{"formula": "PdTeO3", "sg": "P21/m", "case": "sheet, 2 layers", "xc": "mTASK", "electron affinity χ [eV]": 2.78}
{"formula": "(1 0 0) ST12 Ge surface", "case": "hydrogen-terminated film, 8.9 Å thick", "xc": "HSE06 hybrid DFT", "electron affinity χ [eV]": 3.58}
{"formula": "(0 1 0) monoclinic TiSnO3 surface", "sg": "P21/m", "case": "7.5 Å thick layer", "xc": "PBEsol+U", "electron affinity χ [eV]": 3.03}
{"formula": "monoclinic TlLiCl4", "sg": "C2/m", "case": "2D sheet, 2 monolayers", "xc": "r2SCAN+D3(BJ)", "electron affinity χ [eV]": 5.75}